1. amorphous Al2O3 film surface with an areal OH density of 7.2/nm², reaction O-H* + SiH2Cl2 → O-SiH2Cl* + HCl, 1.11 nm² surface unit cell, gas-phase pressure of 10 Pa: transition-state theory on ωB97M-V//r2SCAN+rVV10 (remark: r2SCAN+rVV10 missed its lab check on sticking probabilities; includes a surface proton's move; one patch of a glass that a learned potential made; other bonds change too; the saddle covers only part of the step; the slab has a lower form) Arrhenius parameter E_a for the rate constant from the adsorbed state at 250 °C 0.16 eV, log k (base 10, k in s⁻¹) for the surface reaction from the adsorbed state at 250 °C 11.1